DFT results

Ca6Mg2O (Fm-3m)
functional: r2SCAN+rVV10
density of states within about 0.4 eV of the Fermi level: 0.743 states/eV per atom

RhPt2B (Pmmn), neutral Pt vacancy, 32-atom cell
functional: HSE12s
density of states within about 0.4 eV of the Fermi level: 0.470 states/eV per atom

RuIr3Co3 (P6_3/m, no. 176), palladium dopant on a ruthenium site (Pd_{Ru}), 1 in 4
functional: DFT-PBEsol
density of states within about 0.4 eV of the Fermi level: 1.331 states/eV per atom
spin polarisation near the Fermi level: 3.14 %
largest spin moment on one atom: 1.295 μB

La3Pd4Zn4 (C2/m, no. 12)
functional: r2SCAN+D3(BJ)-ATM
density of states within about 0.4 eV of the Fermi level: 0.517 states/eV per atom

IrCuAl2 (Cmme, no. 67), neutral vacant iridium site (Va_{Ir}), 32-atom cell
functional: r2SCAN+rVV10
density of states within about 0.4 eV of the Fermi level: 0.185 states/eV per atom

MgAu2Ga (P6_3/mmc, no. 194)
functional: DFT-PBEsol
density of states within about 0.4 eV of the Fermi level: 0.215 states/eV per atom

La4Rh3 (I-43d)
functional: r2SCAN+D3(BJ)-ATM
density of states within about 0.4 eV of the Fermi level: 0.551 states/eV per atom

RhPtGe (F-43m, no. 216), palladium dopant on a rhodium site (Pd_{Rh}), 1 in 8
functional: r2SCAN-L
density of states within about 0.4 eV of the Fermi level: 0.324 states/eV per atom

Sr2Pt3InGe4 (P-4m2, no. 115), neutral vacant platinum site (Va_{Pt}) (5-fold site), 30-atom cell
functional: r2SCAN+SOC
density of states within about 0.4 eV of the Fermi level: 0.393 states/eV per atom

Hf3Si2 (P4/mbm, no. 127), niobium dopant on a hafnium site (Nb_{Hf}) (6-fold site), 8.33% Nb
functional: DFT-HSE06
density of states within about 0.4 eV of the Fermi level: 0.470 states/eV per atom

Co2AlSi2 (P-3m1), Ge substituting for Al, 1 in 9
functional: DFT-r2SCAN
density of states within about 0.4 eV of the Fermi level: 0.301 states/eV per atom

Ca3Mg4Ge4 (C2/m, no. 12), neutral vacant magnesium site (Va_{Mg}), 33-atom cell
functional: DFT-r2SCAN
density of states within about 0.4 eV of the Fermi level: 0.208 states/eV per atom